First-principles data

Compound  Space group  System  Method  Calculated band gap [eV]
trigonal InBN₂  P3m1, No. 156  -  HSE06@PBE  1.88
orthorhombic ordered Hf₀.₅Ti₀.₅NiSn  Pmn2₁, No. 31  +4.5% biaxial strain in (100), no Poisson relaxation  HSE03  0.24
Pt3Zn3SnSb  Pmm2  -  DFT-PBE  0.00
orthorhombic FeMn₅Ge₂  Amm2, No. 38  under +3% shear between [100] and [010]  DFT-PBEsol  0.00
monoclinic SnSi₅  P2₁/m, No. 11  (001) biaxial strain, ε = +1%  r2SCAN+rVV10  0.42
orthorhombic VTi₃Si₈  C222, No. 21  -  DFT-PBEsol  0.00
TiWC  P3m1  at 10 GPa  DFT-PBE  0.00
Ga3AlAs3Sb  P3m1  +1.2% biaxial strain in the (10-10) plane  PBE+D3(BJ)  0.00